First-principles data

Task: estimate the HISS result for Bi on the Hf site in monoclinic hafnium oxide (net spin 0 μB at charge +1 and 1 μB at charge 0) (remark: one charge is never the lowest (negative U); such barriers missed their lab check, and real ones can be far lower).
Answer: classical electron capture barrier at charge +1 from the configuration coordinate diagram 1.27 eV and Marcus barrier for electron capture in charge state +1 1.34 eV

Q: What does HSE06 hybrid DFT give for Sb on the Ga site in α-gallium nitride (net spin 0 μB at charge +2 and 1 μB at charge +1) (remark: from an extrapolated curve; such barriers missed their lab check, and real ones can be far lower)?
A: The classical electron capture barrier at charge +2 from the configuration coordinate diagram is 0.00 eV, the Marcus barrier for electron capture in charge state +2 is 0.00 eV and the hole capture barrier from Marcus theory (initial charge state +1) is 1.28 eV.

Q: What does HSE06 hybrid DFT give for Se on the N site in β-silicon nitride [P6₃/m] (on the N site with 3 Si neighbours at a mean 1.74 Å, net spin 0 μB at charge +1 and 1 μB at charge 0, in a metastable form at charge 0) (remark: one charge is never the lowest (negative U); such barriers missed their lab check, and real ones can be far lower)?
A: The Eb,p (classical, CC diagram, q = 0 before capture) is 1.38 eV.